{"compound": "Ge3MgO12Zn5", "space_group": "P1", "method": "r2SCAN+D3(BJ)-ATM", "remark": "doubtful: it includes the strain energy of another functional's geometry", "formation energy referenced to the R-3 phases of Zn2GeO4 and Mg2GeO4 [meV per atom]": -0.833}